Y4RhTe3 (space group Cmmm) was studied in r²SCAN, where its ΔHf equals -1.39 eV per atom.
Sr2IrCoSi2 (space group P-4m2) was studied in PBEsol, where its ΔHf equals -0.63 eV per atom.